First-principles data

## AgRe2O8 in P-1
r2SCAN+rVV10 results
electrons per atom (filled shells, Ag 4d): 9.3
band centre from the valence band top (filled shells, Ag 4d): -2.76 eV
electrons per atom (filled shells, Re 5d): 3.9
band centre from the valence band top (filled shells, Re 5d): -4.92 eV
electrons per atom (filled shells, O 2p): 4.7
band centre from the valence band top (filled shells, O 2p): -2.86 eV

## MgFe2O4 in P4122
r2SCAN+U results
electron density of states mass: 3.2 m_e
effective density of conduction states at 300 K: 1.5e+20 per cm³
distance to the next conduction band of its spin: 0.06 eV
distance to the conduction bottom of the other spin: 0.31 eV
hole mass: 4.3 m_e
hole density of states mass: 4.1 m_e

## tin diselenide (SnSe2) in I-42d
r2SCAN+rVV10 shifted to the HSE06 gap results
computed onset above band gap: 0.12 eV
onset of direct absorption at 10 per μm: 2.66 eV
direct absorption at 589 nm: 0.93 per μm
efficiency of an ideal solar cell 0.5 μm thick by direct absorption: 19.8 %

## I1 Mg3 O6 in R-3
hybrid DFT (HSE06) results
computed least direct gap: 2.79 eV
computed band gap with spin-orbit coupling: 2.39 eV
computed least direct gap with spin-orbit coupling: 2.79 eV

## SrEuMnO4 in I4mm
hybrid DFT (HSE06) results
sizes of the largest moments within atomic spheres (Eu): 6.26 μB
sizes of the largest moments within atomic spheres (Mn): 3.14 μB

## Bi1 S4 U1 in P2/m
r2SCAN+rVV10 results
nearest neighbours (U–S): 2.58 Å
nearest neighbours (Bi–S): 2.81 Å

## Ca5 In4 Zn1 in P4/mmm
DFT (r2SCAN) results
mean Bader charge (Ca): 1.30 e
mean Bader charge (Zn): -1.30 e
mean Bader charge (In): -1.31 e

## Cs1 Ge1 Sb1 Te3 in P21/m
r2SCAN+rVV10 results
energy above hull: 18 meV/atom
cohesive energy: 2.97 eV/atom
density: 5.18 g/cm³
formation energy with spin-orbit coupling: -0.439 eV/atom

## Na2 S3 U1 in C2/m
DFT (r2SCAN) results
net magnetic moment: 0.33 μB/atom

## Se2 Zr3 in I4/mmm
r2SCAN+rVV10 results
states at the Fermi level per eV per atom of its element (Zr 4d): 0.50
states at the Fermi level per eV per atom of its element (Se 4p): 0.042

## As6 Ti1 Y5 in C2/m
DFT (r2SCAN) results
states at the Fermi level per eV per atom of its element (Y 4d): 0.22
states at the Fermi level per eV per atom of its element (Ti 3d): 1.33
states at the Fermi level per eV per atom of its element (As 4s): 0.002
states at the Fermi level per eV per atom of its element (As 4p): 0.075

## Ba1 Ge2 Zn2 in I4/mmm
DFT (r2SCAN) results
electrons per atom (filled shells, Ba 5p): 6.0
band centre from the Fermi level (filled shells, Ba 5p): -13.85 eV
electrons per atom (filled shells, Zn 3d): 10
band centre from the Fermi level (filled shells, Zn 3d): -7.72 eV
electrons per atom (filled shells, Ge 4s): 1.6
band centre from the Fermi level (filled shells, Ge 4s): -8.76 eV